Crystal  Space group  Case  Theory  Remark  Energy of formation [eV per atom]
Nb6AlSn  Pm-3  -  OFR2  -  -0.20
Ga3Mn  P4_2/mnm, No. 136  -  HSE06  doubtful: it includes the strain energy of another functional's geometry  0.18
YScAlN3  Cm  -  LDA  doubtful: it includes the strain energy of another functional's geometry  -2.03
Au2SnF8  P-1, No. 2  2D slab, 1 layer  HSE06+D3(BJ)  doubtful: it includes the strain energy of another functional's geometry  -1.48
Sn5Ge7  Cm, No. 8  -  OFR2  doubtful: it includes the strain energy of another functional's geometry  0.05
Ag12Al5Ga  P-62m  -  WC  doubtful: it includes the strain energy of another functional's geometry  -0.12
ordered Sn0.25Si0.75O2  P3m1, No. 156  -  PBEsol  -  -2.41
Ta3S4  P6_3/m, No. 176  -  LDA  doubtful: it includes the strain energy of another functional's geometry  -1.19
Pd5V2  C2/c, No. 15  -  SevenNet-0 (machine-learned potential)  -  -0.26
ordered La2Te0.75S2.25  C2, No. 5  -  HSE06  -  -2.20
Mo2TaBC  Pmc2_1, No. 26  -  PET-MAD-S 1.6 (machine-learned potential)  -  -0.16
Sc5Sb3AsS  Imm2  -  r2SCAN  -  -1.37
ordered HfZr0.5Ti0.5N  Amm2, No. 38  -  r2SCAN+SOC  doubtful: it includes the strain energy of another functional's geometry  -1.36
Y3Si2  P4/mbm, No. 127  -  SCAN  -  -0.78
YNi3AlTl  Imma  -  PET-OMat-S (machine-learned potential)  -  -0.31
Fe2ZnAl  I-4m2  -  LDA  doubtful: it includes the strain energy of another functional's geometry  -0.08